First-principles data

Formula & Space group & System & Method & Remark & Defect formation energy [eV] \\
\hline
AlCrMo & I4mm, no. 107 & neutral Mo vacancy (V_Mo), 27-site supercell, all Δμ = 0 relative to the elemental phases & DFT (r2SCAN) & doubtful: it includes the strain energy of another functional's geometry & 1.9 \\
S₅Se₂Sn₄Te & Cm, no. 8 & neutral S vacancy (V_S) (site 4 of 4), 24-site supercell, all Δμ = 0 relative to the elemental phases & PBE+D3(BJ) & doubtful: it includes the strain energy of another functional's geometry & 1.5 \\